Crystal  Space group  Case  Theory  Result
NbPt  P4/mmm, no. 123  using the NbRh cell parameters  BEEF-vdW  lowest optical phonon at the zone centre (negative if imaginary) 157.1 cm⁻¹
Sr3Ti2SnO9  P-3m1, no. 164  -2.4% strain applied along the [11-20] axis  DFT-r2SCAN  volume 12.3 Å³/atom